DFT results

- Mg1 Pb4 S1 Se4 (R3m): DFT-HSE06 cell volume per atom 35.2 Å3/atom
- Ge2 Ni2 Zr1 (I4/mmm): DFT-r2SCAN density of states within about 0.2 eV of the Fermi energy 0.589 states/eV per atom, ħω_p (directional average) 4.964 eV, in-plane Drude plasma frequency 4.358 eV, ω_p ∥ c 5.996 eV, (ρλ)_avg over directions 10.61 10⁻¹⁶ Ω m², in-plane ρ_0 × λ (⊥ c) 12.73 10⁻¹⁶ Ω m²
- Ba1 F2 Sr1 (R-3m), -1.5% (0001) biaxial strain: r2SCAN-L density of states within about 0.2 eV of the Fermi energy 0.281 states/eV per atom, Fermi velocity averaged over the Fermi surface 2.564 10⁵ m/s, E(ε) − E(0) 3.808 meV atom⁻¹, avg. in-plane stress (+ = tension) -1.180 GPa
- cadmium selenide (CdSe) (I4/m): CAM-B3LYP calculated minimum direct band gap 3.992 eV; vs expt.: CdSe (P63mc): band gap 1.74 eV (300 K)
- Cd1 O2 S2 Zn3 (C2), biaxially strained by +3% in the (001) plane, cell otherwise fixed: PET-OMAD-S+D3(BJ) (machine-learned potential) E(ε) − E(0) 18.29 meV atom⁻¹, avg. in-plane stress (+ = tension) 5.828 GPa
- potassium hexafluorostannate(IV) (K2SnF6) (P-31m): DFT-PBEsol lowest q = 0 optical phonon frequency ν_opt (minus sign if imaginary) -31.01 cm^-1, mean electronic dielectric constant ε_∞ 1.988, n_∞ (orientational average) 1.410, n_e − n_o -0.004
- Bi1 Ni2 P1 Te2 (Pm): rVV10 cell volume per atom 22.8 Å3/atom
- L12 MnNi3 (Pm-3m), +2% uniaxial strain along [001], other dimensions held: DFT-r2SCAN (remark: without LO-TO splitting) highest Γ-point phonon frequency 289 cm^-1
- zirconium tungstate (ZrW2O8) (C2/m): DD-RSH-CAM calculated minimum direct band gap 6.555 eV; vs expt.: ZrW2O8 (P213): band gap 4.0 eV (powder)
- In1 Nb3 Zn2 (P4/mmm), fixed Hf3Zn2In cell: DFT (LDA) density of states within about 0.2 eV of the Fermi energy 0.591 states/eV per atom
- Ag1 Ba1 Br3 (C2/m): PET-OMat-S (machine-learned potential) Voigt–Reuss–Hill shear modulus 7.61 GPa, polycrystalline Young's modulus (Hill) 20.25 GPa, highest Γ-point phonon frequency of the simulation cell 147.6 cm^-1, ν_H 0.330, polycrystalline P-wave velocity 2.571 km s⁻¹, aggregate shear-wave velocity V_S 1.295 km s⁻¹
- Cd1 Mg1 S4 Zn2 (R3m), -3.6% [11-20] uniaxial strain: SevenNet-l3i5 (machine-learned potential) cell volume per atom 22.1 Å3/atom